r2SCAN predicts that Zn3Ag5Al4 (space group Cm) (remark: doubtful: the cell and its end members may not have kept one structure) has an E_mix (ref. Ag2Al and Zn2Al, both Cmcm) of -24.09 meV atom⁻¹.